DFT results

crystal  system  functional  remark  result
W (110), bare  reaction Hf(MeCp)2Me2 → C14H19Hf* + H* (by C-H scission; Hf(MeCp)2Me2 = dimethylbis(methylcyclopentadienyl)hafnium) at a full inhibitor layer of (dimethylamino)trimethylsilane (bound by SiMe3(NMe2) → SiC5H14N* + ½ H2; 2.0 per nm²), less one molecule per cell,, 10 Pa gas pressure, 1.48 nm² cell  transition-state theory on r2SCAN+rVV10  not checked against measurements; other bonds change too; with estimated vibrations  log10(net TOF / s⁻¹) at 150 °C, without competing reactions 4.1; log10(net TOF / s⁻¹) at 250 °C, without competing reactions 4.1; log10(net TOF / s⁻¹) at 350 °C, without competing reactions 4.0
pristine (100) surface of TiN  reaction MoCl5 → MoCl4* + Cl* at a full inhibitor layer of benzaldehyde (bound by benzaldehyde → benzaldehyde*; 2.2 per nm²), less one molecule per cell,, 1.78 nm² supercell  rev-vdW-DF2//r2SCAN+rVV10  not checked against measurements; its electronic state is in doubt; other bonds change too; the inhibitors move aside, over an unknown barrier  ΔE, separated reactants → adsorbed products -5.04 eV